Calculated properties

DFT-PBEsol predicts that Ga5AlAs6 (space group P3m1) has a theoretical minimum direct band gap of 0.532 eV.
rigid-ion Morse (force field) predicts that Zn2SnGeO6 (space group R3) (-1.6% isotropic strain within the (0001) plane) has a V/N of 10.0 A^3/atom.
PBE0 gives LaYCr2O6 (space group R3) (at 2.5 GPa) a net spin moment of 0.00 μB per atom.
SevenNet-0 (machine-learned potential) gives HgZnSe2 (space group P3m1) a V/N of 27.1 A^3/atom.
DFT-PBE predicts that Ba2ZrHfO6 (space group P4/mmm) (remark: doubtful) has a directionally averaged hole effective mass (harmonic mean) of 1.211 m_e.
DFT-PBEsol predicts that β-Ga2O3 (space group C2/m) (+1% biaxial strain in the (100) plane) has a strain energy of 1.454 meV per atom and a ⟨σ_∥⟩ (tension positive) of 2.304 GPa.
PET-OMAD-S (machine-learned potential) predicts that AlInSb2 (space group P-4m2) has a softest optical mode frequency at q = 0 (negative if unstable) of 51.65 cm^-1.
DFT-PBE gives PbHfO2S (space group P4/mmm) (at 3 GPa) an a-axis length of 4.112 Å, a c-axis lattice parameter of 5.133 Å, a density ρ of 8.605 g/cm3, an average nearest-neighbour interatomic distance of 2.328 Å and a mean distance d_avg of the 4 nearest atoms from the Pb site of 2.907 Å.
DFT-PBE predicts that FeSi-type CoSi has an a-axis length of 4.431 Å, a density ρ of 6.646 g/cm3 and an average nearest-neighbour interatomic distance of 2.316 Å. In experiments on it, a = 4.447 Å (FeSi type (B20), X-ray diffraction) and the density is 6.57 g/cm³.
vdW-DF-C09 predicts that In3GaSb2As2 (space group R3m) has an E_form of -0.11 eV/atom.
PET-MAD-S 1.6 (machine-learned potential) gives Ta5NbC3 (space group Cm) (-1% isotropic strain within the (100) plane) a V/N of 13.7 A^3/atom.
WC gives NbMoN2 (space group P-3m1) (at 10 GPa) a V/N of 10.0 A^3/atom.
DFT-PBEsol predicts that ScInGaN3 (space group Cm) (+0.8% isotropic strain within the (100) plane) has a strain energy of 1.174 meV per atom and a ⟨σ_∥⟩ (tension positive) of 1.978 GPa.
EAM (force field) gives FeCo2Ni (space group P2/m) a softest optical mode frequency at q = 0 (negative if unstable) of 112.7 cm^-1.
DFT-PBE predicts that Co2Ni3Cu2 (space group R3m) (-1% isotropic strain within the (0001) plane) has a lattice strain perpendicular to the (0001) planes of 0.595 %.
DFT (LDA) predicts that Sr2CaTi3O9 (space group Cmmm) has a V/N of 11.4 A^3/atom.
DFT-PBE gives a nanosheet of ZrPbS2Se2 (remark: doubtful) a vacuum work function of 6.09 eV.
DFT-HSE06 predicts that HfZrS4 (space group P-3m1) has a theoretical energy gap of 1.68 eV.
CHGNet 0.3.0 (machine-learned potential) predicts that Co3Ge2 (space group P-6m2) (-1.5% strain applied along the [0001] axis) has a strain energy of 1.928 meV per atom and a σ_uniaxial (tensile > 0) of -3.338 GPa.
PET-OMat-S (machine-learned potential) gives SrY2Si2 (space group P4mm) a softest optical mode frequency at q = 0 (negative if unstable) of 36.49 cm^-1.
DFT-PBE gives C54 TiSi2 (space group Fddd) (+1% uniaxial strain along [001]) an average DOS within approximately ±0.2 eV of the Fermi level of 0.380 states/eV per atom and a σ_uniaxial (tensile > 0) of 3.741 GPa.
PET-OMat-S (machine-learned potential) predicts that AgScS2 (space group R3m) has a V/N of 21.1 A^3/atom.
DFT-r2SCAN gives ScAlN2 (space group P3m1) a V/N of 12.4 A^3/atom.
DFT-PBE gives Mg5S2SeTe2 (space group I-4m2) (remark: without LO-TO splitting) a top zone-centre optical mode of 341 cm^-1.